Computed values

We ran r2SCAN+rVV10 on monoclinic BiO2(100) deposited on cubic HfO2(110) and found that its work of separation is 1.21 J/m², its shortest distance across is 2.11 Å and its interface dipole is -0.612 eV.

We ran r2SCAN on CuAu-ordered GaAlAs2 [P-4m2] and found that its volume is 22.8 Å³ per atom.

When rhombohedral ZnPdF6(01-12) deposited on orthorhombic SrCO3(101) is calculated with r2SCAN+rVV10 with HSE06 band edges, the valence offset (film less substrate) is -2.35 eV and the conduction offset (film less substrate) is -4.85 eV.

We ran r2SCAN on Pd2Ge on Si(111) and found that its interface energy is -0.190 J/m².

When tetragonal PrOI(001) deposited on α-Ge3N4(10-10) is calculated with r2SCAN+rVV10, the work of separation is 0.325 J/m², the shortest distance across is 2.91 Å and the interface dipole is -1.03 eV.

We ran r2SCAN on a-Al2O3 covered by Nb (remark: a learned potential made the glass; this method failed a lab check: effective work function on HfO₂) and found that its effective work function is 3.92 eV.

We ran r2SCAN+rVV10 with HSE06 band edges on P63/mmc MoS2(0001) on Pm-3m KMgH3(110) and found that its valence offset (film less substrate) is 0.296 eV and its conduction offset (film less substrate) is -1.87 eV.

When orthorhombic SrCaGe(001) deposited on monoclinic ZnAs2(100) is calculated with r2SCAN+rVV10, the work of separation is 0.954 J/m², the shortest distance across is 2.47 Å and the interface dipole is -1.47 eV.

We ran r2SCAN+rVV10 with HSE06 band edges on a fcc Pd(100)/hexagonal GdInO3(10-10) Schottky contact (remark: this method failed a lab check: a barrier's change between two metals on one substrate; 4f levels left out) and found that its electron barrier is 1.08 eV and its hole barrier is 2.46 eV.

We ran r2SCAN+rVV10 with HSE06 band edges on the Pt(111)–andalusite-structured Al2SiO5(101) interface and found that its electron barrier is 3.53 eV.

When Cd3Na2Cl8 [R-3m, rhombohedral] is calculated with r2SCAN, the volume is 26.0 Å³ per atom.

We ran r2SCAN+rVV10 with HSE06 band edges on orthorhombic Zn2SnO4(100) [spinel (110)] deposited on monoclinic HfSe3(10-1) and found that its valence offset (film less substrate) is -2.66 eV and its conduction offset (film less substrate) is -0.671 eV.

We ran r2SCAN with HSE06 band edges on a-Al2O3 covered by Ti3Al (remark: a learned potential made the glass; doubtful) and found that its hole barrier is 4.60 eV.

When HfN deposited on GaAs(100) is calculated with r2SCAN, the interface energy is 0.981 J/m².

We ran HSE06+SOC on the Al0.4375Ga0.5625As0.25Sb0.75/InAsSb (Sb content 18.75%) interface on InAs(001) and found that its electron barrier from the first layer into the second is -1.06 eV, its hole barrier from the first layer into the second is 0.130 eV, its computed first layer's gap is 1.04 eV and its computed second layer's gap is 0.112 eV.

We ran r2SCAN+rVV10 on I41/amd Sn(100) on I4/mmm TiAl3(101) and found that its work of separation is 2.12 J/m², its shortest distance across is 2.68 Å and its contact potential is -0.365 eV.